Computed values

monoclinic BrInS (P21/c); r2SCAN meta-GGA; volume 28.6 Å³/atom